Crystal & Space group & Functional & Density-of-states mass of the n side's electrons [mₑ] & Calculated excess of its least direct gap over that gap [eV] \\
\hline
Mg$_{4}$InGa$_{3}$Sb$_{4}$Se$_{4}$ & Pm & HSE06 with spin-orbit coupling & 0.15 & 0.00 \\
KMg2BiSe & P21/m & HSE06 with spin-orbit coupling & 0.23 & 0.02 \\